crystal, system, functional, remark, core-level Mg 2p3/2 binding-energy shift (relative to Mg bonded to 10 C in gaseous MgCp2) [eV], initial-state part of the Mg 2p3/2 shift (relative to Mg bonded to 10 C in gaseous MgCp2) [eV], final-state (screening) part of the Mg 2p3/2 shift (relative to Mg bonded to 10 C in gaseous MgCp2) [eV]
hydroxylated (111)-oriented MgO slab with 13.1 bridged OH groups per nm², "Mg atom (bonded to 3 O of the surface) of the adsorbed product of the step O-H* + O-Mg(C5H5)* → (O)2Mg* + CpH (earlier: MgCp2 binds at O-H and loses Cp as CpH), adsorbed at an areal density of 1.09/nm²", r2SCAN ΔSCF on r2SCAN+rVV10 geometries, not checked against measurements; the product may have lower forms, -3.44, -2.92, -0.52